With ωB97M-V//ωB97X-D3(BJ), we obtain for the gas-phase reaction RuCl4 + HCOOH → Ru(HCOO)Cl3 + HCl an Eckart transmission coefficient κ at 100 °C (highest TS, triplet pathway) of 1, an Eckart transmission coefficient κ at 200 °C (highest TS, triplet pathway) of 1, an Eckart transmission coefficient κ at 300 °C (highest TS, triplet pathway) of 1 and an Eckart transmission coefficient κ at 400 °C (highest TS, triplet pathway) of 1.

With ωB97M-V//ωB97X-D3(BJ), we obtain for the gas-phase ligand exchange InCl3 + Si(CH3)3(N(CH3)2) → In(N(CH3)2)Cl2 + SiCl(CH3)3 a κ_Eckart (highest TS, 100 °C) of 1, a κ_Eckart (highest TS, 200 °C) of 1, a κ_Eckart (highest TS, 300 °C) of 1 and a κ_Eckart (highest TS, 400 °C) of 1.

With ωB97M-V//ωB97X-D3(BJ), we obtain for the gas-phase reaction Ir(EtCp)(CO)2 + OH → Ir(cyclo[C(CH2CH2)CHCHCHCH])(CO)2 + H2O a κ_Eckart (highest TS, 100 °C) of 1, a κ_Eckart (highest TS, 200 °C) of 1, a κ_Eckart (highest TS, 300 °C) of 1 and a κ_Eckart (highest TS, 400 °C) of 1.

Calculations on the gas-phase protolysis Ni(EtCp)2 + CH3OH → Ni(CH3O)(EtCp) + EtCpH (EtCpH: 1-ethylcyclopentadiene) with ωB97M-V//ωB97X-D3(BJ) yield a κ_Eckart (highest TS, 100 °C) of 1, a κ_Eckart (highest TS, 200 °C) of 1, a κ_Eckart (highest TS, 300 °C) of 1 and a κ_Eckart (highest TS, 400 °C) of 1.

Calculations on the gas-phase ligand exchange MoOCl3 + SiH2Cl2 → MoH(O)Cl2 + SiHCl3 with ωB97M-V//ωB97X-D3(BJ) yield a κ_Eckart (highest TS, 100 °C) of 1, a κ_Eckart (highest TS, 200 °C) of 1, a κ_Eckart (highest TS, 300 °C) of 1 and a κ_Eckart (highest TS, 400 °C) of 1.

With ωB97M-V//ωB97X-D3(BJ), we obtain for the gas-phase protolysis Nb(CH3O)5 + HCl → Nb(CH3O)4Cl + CH3OH a κ_Eckart (highest TS, 100 °C) of 1, a κ_Eckart (highest TS, 200 °C) of 1, a κ_Eckart (highest TS, 300 °C) of 1 and a κ_Eckart (highest TS, 400 °C) of 1.

Calculations on the gas-phase reaction WO2(CH3O)Cl + CH3OH → WO2(CH3O)2 + HCl with ωB97M-V//ωB97X-D3(BJ) yield a κ_Eckart (highest TS, 100 °C) of 1.3, a κ_Eckart (highest TS, 200 °C) of 1.2, a κ_Eckart (highest TS, 300 °C) of 1.1 and a κ_Eckart (highest TS, 400 °C) of 1.1.

Calculations on the gas-phase reaction Si(OCH3)3(CH2CH2CH3) + Si(OH)(OSiH3)3 → Si(OH)(OCH3)2(CH2CH2CH3) + Si(OCH3)(OSiH3)3 (second reactant: a molecular model of a lone silanol; surface modeled: silica) with ωB97M-V//ωB97X-D3(BJ) yield a κ_Eckart (highest TS, 100 °C) of 1, a κ_Eckart (highest TS, 200 °C) of 1, a κ_Eckart (highest TS, 300 °C) of 1 and a κ_Eckart (highest TS, 400 °C) of 1.

Calculations on the gas-phase ligand exchange Co(CH2CHCH2)(CO)3 + SiH2I2 → CoI(CO)3 + SiH2ICH2CHCH2 with ωB97M-V//ωB97X-D3(BJ) yield an Eckart transmission coefficient κ at 100 °C (highest TS, triplet pathway) of 1, an Eckart transmission coefficient κ at 200 °C (highest TS, triplet pathway) of 1, an Eckart transmission coefficient κ at 300 °C (highest TS, triplet pathway) of 1 and an Eckart transmission coefficient κ at 400 °C (highest TS, triplet pathway) of 1.

With ωB97M-V//ωB97X-D3(BJ), we obtain for the gas-phase abstraction Cu(P(CH3)3)Cp + Cl → Cu(P(CH2)(CH3)2)Cp + HCl a κ_Eckart (highest TS, 100 °C) of 1, a κ_Eckart (highest TS, 200 °C) of 1, a κ_Eckart (highest TS, 300 °C) of 1 and a κ_Eckart (highest TS, 400 °C) of 1.

With ωB97M-V//ωB97X-D3(BJ), we obtain for the gas-phase reaction BClI2 + HI → BI3 + HCl a κ_Eckart (highest TS, 100 °C) of 1.9, a κ_Eckart (highest TS, 200 °C) of 1.5, a κ_Eckart (highest TS, 300 °C) of 1.3 and a κ_Eckart (highest TS, 400 °C) of 1.2.

Calculations on the gas-phase protolysis Cu(P(CH3)3)Cp + HCl → Cu(P(CH3)3)Cl + CpH with ωB97M-V//ωB97X-D3(BJ) yield a κ_Eckart (highest TS, 100 °C) of 1, a κ_Eckart (highest TS, 200 °C) of 1, a κ_Eckart (highest TS, 300 °C) of 1 and a κ_Eckart (highest TS, 400 °C) of 1.

Calculations on the gas-phase abstraction Ru(cod)(CO)3 + CH3 → Ru(cyclo[CH2CH2CHCHCH2CHCHCH])(CO)3 + CH4 (cod: 1,5-cyclooctadiene) with ωB97M-V//ωB97X-D3(BJ) yield a κ_Eckart (highest TS, 100 °C) of 5.1, a κ_Eckart (highest TS, 200 °C) of 2.7, a κ_Eckart (highest TS, 300 °C) of 1.9 and a κ_Eckart (highest TS, 400 °C) of 1.6.

With ωB97M-V//ωB97X-D3(BJ), we obtain for the homogeneous gas reaction in which Pt(CH2CHCH2)2 and GeH4 swap ligands to yield PtH(CH2CHCH2) and GeH3CH2CHCH2 a κ_Eckart (highest TS, 100 °C) of 1, a κ_Eckart (highest TS, 200 °C) of 1, a κ_Eckart (highest TS, 300 °C) of 1 and a κ_Eckart (highest TS, 400 °C) of 1.

Calculations on the homogeneous gas reaction in which GeH2Cl2 and SiH4 swap ligands to yield GeH3Cl and SiH3Cl with ωB97M-V//ωB97X-D3(BJ) yield a κ_Eckart (highest TS, 100 °C) of 1, a κ_Eckart (highest TS, 200 °C) of 1, a κ_Eckart (highest TS, 300 °C) of 1 and a κ_Eckart (highest TS, 400 °C) of 1.

With ωB97M-V//ωB97X-D3(BJ), we obtain for the vapor-phase conversion of Rh(CH2CHCH2)(CO)2 into RhH(CH2CHCH2)(CH3O)(CO)2 via CH3OH oxidative addition a κ_Eckart (highest TS, 100 °C) of 2.5, a κ_Eckart (highest TS, 200 °C) of 1.7, a κ_Eckart (highest TS, 300 °C) of 1.4 and a κ_Eckart (highest TS, 400 °C) of 1.3.